Calculated properties

crystal & space group & theory & result \\
\hline
Cd1 F8 Y2 & P2$_{1}$/c & DD-r2SCANH with spin-orbit coupling & lowest direct band-to-band transition energy minus band gap in DD-r2SCANH 0.00 eV \\
Ca1 Co1 Si2 & Pbcm & r²SCAN & formation energy per atom -0.52 eV atom⁻¹ \\
T′-phase lanthanum cuprate(101) slab & - & r2SCAN+U+rVV10 & surface energy 1.22 J/m^2 \\
As1 Ge1 Ni2 O7 Tl1 & R$\bar{3}$ & r2SCAN+U+rVV10 & maximum on-site magnetic moment 1.72 μ_B; magnetisation μ$_{0M}$ 0.00 T; energetic preference for ferromagnetism over the lowest-lying alternative ordering -2.6 meV per magnetic atom \\